## bare Mo(110) surface, reaction MoO2Cl2 → MoOCl2* + O* at a full inhibitor layer of butanoic acid (bound by nPrCOOH → C4H7O* + O* + ½ H2; 3.9 per nm²), A = 1.54 nm² per cell
optB88-vdW//r2SCAN+rVV10 results
remark: not checked against measurements; a lower path may exist; the inhibitors move aside, over an unknown barrier; the top may be a constrained point on the way into the layer
TS energy relative to separated reactants: -0.39 eV
increase in TS energy caused by the inhibitor, relative to the uninhibited surface, each at its best site: 4.24 eV

## Al7GaN8 [Cm, No. 8], substitutional sodium on the aluminum site (Na(Al)), chemically ordered alloy, 2a site, 4 N neighbors, mean bond length 1.90 Å
r2SCAN results
remark: a lower state may be missing
unpaired electron count at charge -1: 1
unpaired electron count at charge -2: 0.0

## wurtzite-structure AlN containing 12.5 at.% magnesium and 12.5 at.% silicon relative to total cations, single-domain, fully relaxed Al36Mg6Si6N48 supercell, one special quasi-random structure
HSE06 results
remark: not checked against measurements
C11: 380 GPa
C12: 135 GPa
C13: 107 GPa
C33: 350 GPa
C44: 115 GPa

## amorphous InGaZnO4, O atom (bonded to 2 In, 1 Ga and 1 Zn at 1.96 to 2.23 Å), defect-free, quenched sample 2
LAK on r2SCAN geometries results
remark: such values missed their lab check; a learned potential made the glass
nuclear quadrupole coupling constant C_Q of ¹⁷O: 2.08 MHz

## bare Cu(111), tetraisopropoxohafnium adsorbed on a full inhibitor layer of aniline (bound by aniline → C6H6N* + ½ H2; 5.4 per nm²), 1.48 nm² cell
r2SCAN+rVV10 results
shortest distance from the molecule's Hf to an inhibitor's H: 3.18 Å
vertical distance of the precursor's Hf above the undisturbed layer's highest heavy atom: 3.6 Å
Bader charge of the adsorbate: -0.01 e

## gas-phase reaction Pt(CH3)3Cp → Pt(CH3)2Cp + CH3
PBE0-D3(BJ) results
remark: not checked against measurements
reaction enthalpy Δ_rH at T = 298 K: 212.0 kJ/mol
reaction entropy ΔS at T = 298 K and p = 1 bar: 164 J/(mol K)

## 4H-silicon carbide, silicon self-interstitial (Si(i)), total magnetic moment 0 μB for q = +4 and 1 μB for q = +3, metastable configuration at q = +3
HSE06 results
remark: one charge is never the lowest (negative U); an unsure charge correction
(4+/3+) transition level above the valence band: 1.80 eV
(4+/3+) transition level below the conduction band: 1.34 eV

## bare Ru(0001) surface, reaction HfI4 → HfI3* + I* at a full inhibitor layer of butanethiol (bound by BuSH → C4H9S* + ½ H2; 5.7 per nm²), less one molecule per cell,, A = 1.57 nm² per cell
r2SCAN+rVV10 results
remark: not checked against measurements; the top may be a constrained point on the way into the layer
TS energy relative to separated reactants: 1.93 eV
increase in TS energy caused by the inhibitor, relative to the uninhibited surface, each at its best site: 7.50 eV